DFT results

formula; symmetry; method; result
C26H26BrN3O3; P1; r²SCAN+rVV10 shifted to the HSE06 gap; "static index of refraction (electronic only) 1.76; high-frequency dielectric constant 3.09; index of refraction at 589 nm 1.82; long-wavelength refractive-index anisotropy 0.330; birefringence (λ = 589 nm) 0.411; Abbe's number 14"
Ca2Cu2ZrS5; C2/m; r²SCAN shifted to the HSE06 gap; "static index of refraction (electronic only) 2.81; high-frequency dielectric constant 7.89; index of refraction at 589 nm 3.00; long-wavelength refractive-index anisotropy 0.265; birefringence (λ = 589 nm) 0.510; direct absorption edge (α = 1 μm⁻¹) 1.06 eV"
K2Ti(BO3)2; R-3m; r²SCAN shifted to the HSE06 gap; "static index of refraction (electronic only) 1.83; high-frequency dielectric constant 3.37; index of refraction at 589 nm 1.88; long-wavelength refractive-index anisotropy 0.133; birefringence (λ = 589 nm) 0.150; Abbe's number 25"
BaLaCuTeSeS; Pnma; r²SCAN+rVV10 shifted to the HSE06 gap; "static index of refraction (electronic only) 2.73; high-frequency dielectric constant 7.45; index of refraction at 589 nm 3.14; long-wavelength refractive-index anisotropy 0.011; birefringence (λ = 589 nm) 0.118; direct absorption edge (α = 1 μm⁻¹) 1.90 eV"
RaHgBr4; I41/amd; r²SCAN+rVV10 shifted to the HSE06 gap; "static index of refraction (electronic only) 1.83; high-frequency dielectric constant 3.34; index of refraction at 589 nm 1.90; long-wavelength refractive-index anisotropy 0.103; birefringence (λ = 589 nm) 0.124; Abbe's number 15"
SrRuTeO6; P312; r²SCAN shifted to the HSE06 gap; "static index of refraction (electronic only) 2.14; high-frequency dielectric constant 4.58; index of refraction at 589 nm 2.50; long-wavelength refractive-index anisotropy 0.342; birefringence (λ = 589 nm) 0.842; direct absorption edge (α = 1 μm⁻¹) 2.00 eV"
CaZnSbF; P4/nmm; r²SCAN shifted to the HSE06 gap; "static index of refraction (electronic only) 3.01; high-frequency dielectric constant 9.04; index of refraction at 589 nm 3.46; long-wavelength refractive-index anisotropy 0.221; birefringence (λ = 589 nm) 0.423; direct absorption edge (α = 1 μm⁻¹) 2.69 eV"
Li2NiSiO4; Pc; r²SCAN+U shifted to the HSE06 gap; "static index of refraction (electronic only) 1.69; high-frequency dielectric constant 2.84; index of refraction at 589 nm 1.71; long-wavelength refractive-index anisotropy 0.021; birefringence (λ = 589 nm) 0.024; Abbe's number 46"
TlRuO4Cl; C2/m; r²SCAN+rVV10 shifted to the HSE06 gap; "static index of refraction (electronic only) 2.64; high-frequency dielectric constant 6.95; index of refraction at 589 nm 3.40; long-wavelength refractive-index anisotropy 1.275; birefringence (λ = 589 nm) 2.839; direct absorption edge (α = 1 μm⁻¹) 1.55 eV"
KSn2I5; I4/mcm; r²SCAN+rVV10 shifted to the HSE06 gap; "static index of refraction (electronic only) 2.52; high-frequency dielectric constant 6.35; index of refraction at 589 nm 2.80; long-wavelength refractive-index anisotropy 0.112; birefringence (λ = 589 nm) 0.216; direct absorption edge (α = 1 μm⁻¹) 2.42 eV"
AcGeRuO6; P-31c; r²SCAN shifted to the HSE06 gap; "static index of refraction (electronic only) 2.17; high-frequency dielectric constant 4.73; index of refraction at 589 nm 2.30; long-wavelength refractive-index anisotropy 0.113; birefringence (λ = 589 nm) 0.162; direct absorption edge (α = 1 μm⁻¹) 2.70 eV"
Cs2ReF6; Fm-3m; r²SCAN shifted to the HSE06 gap; "static index of refraction (electronic only) 1.51; high-frequency dielectric constant 2.28; index of refraction at 589 nm 1.52; Abbe's number 75; direct absorption edge (α = 1 μm⁻¹) 4.22 eV; calculated E_onset − Eg 0.07 eV"
Sr2B2O5; P-1; r²SCAN shifted to the HSE06 gap; "static index of refraction (electronic only) 1.62; high-frequency dielectric constant 2.63; index of refraction at 589 nm 1.64; long-wavelength refractive-index anisotropy 0.066; birefringence (λ = 589 nm) 0.069; Abbe's number 64"
Zn3BeS4; R3m; r²SCAN shifted to the HSE06 gap; "static index of refraction (electronic only) 2.27; high-frequency dielectric constant 5.14; index of refraction at 589 nm 2.34; long-wavelength refractive-index anisotropy 0.020; birefringence (λ = 589 nm) 0.022; Abbe's number 23"
RbSrCeCl6; P-31c; r²SCAN+U shifted to the HSE06 gap; "static index of refraction (electronic only) 1.52; high-frequency dielectric constant 2.32; index of refraction at 589 nm 1.54; long-wavelength refractive-index anisotropy 0.019; birefringence (λ = 589 nm) 0.020; Abbe's number 62"
Rb3ScV2O8; P-3m1; r²SCAN shifted to the HSE06 gap; "static index of refraction (electronic only) 1.87; high-frequency dielectric constant 3.49; index of refraction at 589 nm 1.91; long-wavelength refractive-index anisotropy 0.036; birefringence (λ = 589 nm) 0.037; Abbe's number 28"
ZnC4N2H4I2; P21/m; r²SCAN+rVV10 shifted to the HSE06 gap; "static index of refraction (electronic only) 1.90; high-frequency dielectric constant 3.60; index of refraction at 589 nm 1.99; long-wavelength refractive-index anisotropy 0.265; birefringence (λ = 589 nm) 0.347; direct absorption edge (α = 1 μm⁻¹) 2.71 eV"
Tl5SbSe4; C2/m; r²SCAN shifted to the HSE06 gap with spin–orbit coupling; "static index of refraction (electronic only) 4.30; high-frequency dielectric constant 18.5; index of refraction at 589 nm 4.75; long-wavelength refractive-index anisotropy 0.061; birefringence (λ = 589 nm) 0.798; direct absorption edge (α = 1 μm⁻¹) 0.46 eV"
Tl2GeO3; Cmc21; r²SCAN+rVV10 shifted to the HSE06 gap; "static index of refraction (electronic only) 2.27; high-frequency dielectric constant 5.14; index of refraction at 589 nm 2.39; long-wavelength refractive-index anisotropy 0.032; birefringence (λ = 589 nm) 0.037; Abbe's number 13"
quadruple perovskite LaCu3Fe4O12; -; r²SCAN+U shifted to the HSE06 gap; "static index of refraction (electronic only) 2.76; high-frequency dielectric constant 7.63; index of refraction at 589 nm 3.63; direct absorption edge (α = 1 μm⁻¹) 2.14 eV; calculated E_onset − Eg 0.01 eV; direct absorption edge (α = 10 μm⁻¹) 2.28 eV"
NiNp3O10; P-1; r²SCAN shifted to the HSE06 gap; "static index of refraction (electronic only) 2.27; high-frequency dielectric constant 5.16; index of refraction at 589 nm 2.40; long-wavelength refractive-index anisotropy 0.239; birefringence (λ = 589 nm) 0.312; Abbe's number 12"
usovite-type Ba2CaCuV2F14; -; r²SCAN+U shifted to the HSE06 gap; "static index of refraction (electronic only) 1.56; high-frequency dielectric constant 2.43; index of refraction at 589 nm 1.59; long-wavelength refractive-index anisotropy 0.023; birefringence (λ = 589 nm) 0.045; Abbe's number 21"
KCoTiO4; I-4; r²SCAN+U shifted to the HSE06 gap; "static index of refraction (electronic only) 1.83; high-frequency dielectric constant 3.33; index of refraction at 589 nm 1.90; long-wavelength refractive-index anisotropy 0.048; birefringence (λ = 589 nm) 0.051; Abbe's number 14"
Ra3Mo2O6N2; R-3m; r²SCAN shifted to the HSE06 gap; "static index of refraction (electronic only) 2.05; high-frequency dielectric constant 4.21; index of refraction at 589 nm 2.11; long-wavelength refractive-index anisotropy 0.213; birefringence (λ = 589 nm) 0.244; Abbe's number 28"
NaSrMnBr5; C2/c; r²SCAN+U+rVV10 shifted to the HSE06 gap; "static index of refraction (electronic only) 1.71; high-frequency dielectric constant 2.93; index of refraction at 589 nm 1.74; long-wavelength refractive-index anisotropy 0.014; birefringence (λ = 589 nm) 0.016; Abbe's number 32"
NaPdBr4; P21/c; r²SCAN+rVV10 shifted to the HSE06 gap; "static index of refraction (electronic only) 2.53; high-frequency dielectric constant 6.42; index of refraction at 589 nm 3.04; long-wavelength refractive-index anisotropy 0.333; birefringence (λ = 589 nm) 0.188; direct absorption edge (α = 1 μm⁻¹) 1.54 eV"
thallium hexafluorogermanate (Tl2GeF6); P-3m1; r²SCAN shifted to the HSE06 gap; "static index of refraction (electronic only) 1.72; high-frequency dielectric constant 2.95; index of refraction at 589 nm 1.75; long-wavelength refractive-index anisotropy 0.023; birefringence (λ = 589 nm) 0.025; Abbe's number 39"
Na3PbIn3Br8; R-3m; r²SCAN+rVV10 shifted to the HSE06 gap; "static index of refraction (electronic only) 2.05; high-frequency dielectric constant 4.18; index of refraction at 589 nm 2.14; long-wavelength refractive-index anisotropy 0.045; birefringence (λ = 589 nm) 0.047; Abbe's number 14"
NaAuO; I4/mmm; r²SCAN shifted to the HSE06 gap; "static index of refraction (electronic only) 2.21; high-frequency dielectric constant 4.89; index of refraction at 589 nm 2.36; long-wavelength refractive-index anisotropy 0.181; birefringence (λ = 589 nm) 0.248; direct absorption edge (α = 1 μm⁻¹) 2.72 eV"
K2Co(HPO3)2·2H2O; C2/m; r²SCAN+U shifted to the HSE06 gap; "static index of refraction (electronic only) 1.56; high-frequency dielectric constant 2.45; index of refraction at 589 nm 1.58; long-wavelength refractive-index anisotropy 0.037; birefringence (λ = 589 nm) 0.038; Abbe's number 64"
Rb2LaGdO4; P-3m1; r²SCAN shifted to the HSE06 gap; "static index of refraction (electronic only) 1.86; high-frequency dielectric constant 3.47; index of refraction at 589 nm 1.90; long-wavelength refractive-index anisotropy 0.075; birefringence (λ = 589 nm) 0.082; Abbe's number 37"
KTl2VO4; Pmn21; r²SCAN+rVV10 shifted to the HSE06 gap; "static index of refraction (electronic only) 2.10; high-frequency dielectric constant 4.43; index of refraction at 589 nm 2.21; long-wavelength refractive-index anisotropy 0.047; birefringence (λ = 589 nm) 0.059; Abbe's number 13"